Computed values

## In2S3 (space group R-3m), +1.5% biaxial strain in the (0001) plane, other dimensions held
HSE06@PBE results
theoretical E_g^dir: 1.785 eV
measured: unstrained In2S3 (β, tetragonal, spinel type, I41/amd): smallest direct gap 2.03 eV

## RhCo (space group R-3m)
DFT (PBE) results
electronic DOS in a window of about ±0.2 eV centered on the Fermi energy: 1.208 states/eV per atom
average Fermi velocity: 3.576 10⁵ m/s
spin polarization near E_F: -14.86 %
largest atomic spin magnetic moment: 1.751 μB

## SbSe₃ (space group P4/mmm, #123)
PET-OMat-S (machine-learned potential) results
cell volume per atom: 25 Å³/atom

## Zn2Sc2S5 (space group P-3m1)
PBE+D3(BJ) results
remark: without LO-TO splitting
maximum zone-center phonon frequency (no LO-TO splitting): 380 cm^-1

## CsCl-type AgLu
DFT (PBE) results
electronic DOS in a window of about ±0.2 eV centered on the Fermi energy: 0.551 states/eV per atom
average Fermi velocity: 6.173 10⁵ m/s
isotropic shear modulus μ (Hill approximation): 31.34 GPa
Hill Young's modulus E_H: 82.36 GPa
second-order elastic constant C11: 103.6 GPa
second-order elastic constant C12: 58.86 GPa

## FeMnTi₂ (space group P4/mmm, #123), biaxially strained by +1.5% in the (001) plane
r2SCAN meta-GGA results
remark: doubtful
theoretical band-gap energy: 0.0 eV

## Mn₂SeTe, atomically thin sheet
DFT (PBEsol) results
net magnetic moment μ: 0.7 μB/atom

## CaCoCr3O8 (space group R-3m)
PBE+U results
ΔH_f: -2.1 eV per atom

## CdF₂ (cadmium fluoride) (space group P4₂/mnm, #136)
revPBE results
theoretical band-gap energy: 3.1 eV
measured: CdF2 (Fm-3m): band gap 8.0 eV (approximate)

## Ti2NbGe6 (space group C222), -1% biaxial strain in the (010) plane
TPSS results
electronic DOS in a window of about ±0.2 eV centered on the Fermi energy: 0.333 states/eV per atom
elastic strain energy: 3.634 meV atom⁻¹
mean in-plane normal stress in the tension-positive convention: -3.542 GPa

## TiSi (titanium monosilicide) (space group Cmmm, #65), +2% strain along [010], no Poisson relaxation
WC results
electronic DOS in a window of about ±0.2 eV centered on the Fermi energy: 0.621 states/eV per atom

## Al₄As₃Sb (space group R3m, #160), biaxially strained by +2.4% in the (101̄0) plane
DFT (PBEsol) results
remark: doubtful
conduction-band effective mass: 0.09 m₀

## WTiS2Se2 (space group P-6m2)
GFN1-xTB (tight binding) results
lowest optical-branch frequency at the BZ center (negative for an imaginary mode): 16.25 cm^-1

## AlBNP (space group P-6m2), at 4 GPa
PBE+D3(BJ) results
ΔV/V: -10.82 %

## MnNi4Co5 (space group P3m1), -3% uniaxial strain along [1-100]
PET-OMat-S (machine-learned potential) results
cell volume per atom: 11 Å³/atom

## ScB2N3 (space group Cm), +0.5% biaxial strain in the (001) plane
DFT (PBE) results
theoretical band-gap energy: 0.5 eV

## MoSe₄W, atomically thin sheet, at the lattice parameters of WMoS₄
DFT (PBEsol) results
IP: 5.1 eV

## Al₂NiTi (space group I4/mmm, #139), +4.5% strain along [001], no Poisson relaxation
DFT (PBE) results
lowest optical-branch frequency at the BZ center (negative for an imaginary mode): 119.5 cm^-1

## Ca₂FeO₆Sb (space group P2₁/m, #11), biaxially strained by +3% in the (100) plane
DFT (PBE) results
remark: not the ground state
net magnetic moment μ: 0.5 μB/atom

## AlAs₄In₃ (space group R3m, #160)
SCAN results
theoretical band-gap energy: 0.4 eV

## In₄S₃Se (space group P3m1, #156)
HSE06@PBE results
theoretical band-gap energy: 1.4 eV

## CdHgSeTe (space group R3m, #160)
MACE-MPA-0 (machine-learned potential) results
cell volume per atom: 34 Å³/atom

## α-cristobalite germanium dioxide, (001) in-plane biaxial strain of +2.4%, no out-of-plane cell relaxation
DFT-LDA results
elastic strain energy: 2.527 meV atom⁻¹
mean in-plane normal stress in the tension-positive convention: 1.192 GPa

## CdMg₃O₄ (space group P4̄m2, #115)
MACE-MPA-0 (machine-learned potential) results
ΔH_f: -2.3 eV per atom